We ran DFT-HSE06 on the (110) surface of Ta3Mo2 [I4/mmm] (6.8 Å film) and found that its DOS within ~0.2 eV of E_F is 0.702 states/eV per atom.
We ran BEEF-vdW on Ni7Si3 [C2/m] and found that its DOS within ~0.2 eV of E_F is 0.534 states/eV per atom.
We ran DFT-HSE06 on the CoCrAs2(100) surface [Pmn21] (10.4 Å thick) and found that its DOS within ~0.2 eV of E_F is 0.294 states/eV per atom, its spin polarization near the Fermi level is 22.96 % and its largest atomic spin magnetic moment is 3.420 Bohr magnetons.
We ran DFT-HSE06 on a (10-11) film of MgPd6Ga8 (thickness t ≈ 12 Å (ordered-cell indices)) and found that its DOS within ~0.2 eV of E_F is 0.238 states/eV per atom.
We ran DFT-HSE06 on LaIrSbO [P4/nmm] and found that its DOS within ~0.2 eV of E_F is 0.258 states/eV per atom.
We ran HSEsol on a (110) film of AuAg4 (~9 Å thick ({210} of the parent cubic lattice), outermost Ag replaced by In) (remark: doubtful) and found that its DOS within ~0.2 eV of E_F is 0.372 states/eV per atom.
When the Ag4CuZn5(110) surface [P4/mmm] (8.3 Å thick) is calculated with r²SCAN+SOC (remark: doubtful), the DOS within ~0.2 eV of E_F is 0.207 states/eV per atom.
We ran optB88-vdW on the Ti5WRu4(110) surface [P4/mmm] (8.6 Å thick) and found that its DOS within ~0.2 eV of E_F is 0.945 states/eV per atom.